Calculated properties

## amorphous Ga-Zn-O with Ga:Zn = 1:2, Zn atom (bonded to 4 O; 2.84 Å from the defect) at an O vacancy (charge 0; the missing O was bonded to 1 Ga and 3 Zn; nearest metals Zn at 1.4 Å, Ga at 1.7 Å, Zn at 2.5 Å, Zn at 2.7 Å and Zn at 2.8 Å)
r2SCAN meta-GGA results
remark: not checked against measurements; a learned potential made the glass; with the core hole its sign may differ
initial-state Zn 1s core-level shift (CLS) from the mean Zn binding energy in the defect-free film: -0.14 eV
initial-state Zn 1s core-level binding energy shift relative to the same atom in the defect-free structure: -0.25 eV